Computed values

Task: estimate the HSE06 ΔSCF on r²SCAN+rVV10 geometries result for an F atom (bonded to Zn and In of the surface) of reacted NF3 (split into NO (with O from the slab, on O), F (on In and Zn) and 2 × F (on Ga)) on bare a-InGaZnO$_{4}$ (adsorbed at a surface density of 0.86 × 10¹⁴ per cm²) (remark: not checked against measurements; one small patch, and a learned potential made the glass; other products may be lower).
Answer: F 1s binding energy shift relative to F bonded to N in gas-phase NF$_{3}$ -3.97 eV

Task: estimate the ωB97M-V//r²SCAN+rVV10 result for AlMe2Cl adsorbed on α-cristobalite SiO2(101) with 4.9 NH2 per nm² (0.61 intact molecules per nm²) (remark: not checked against measurements; the surface is metastable, as it has a lower form).
Answer: adsorption energy relative to ½ [AlMe2Cl]2 -1.08 eV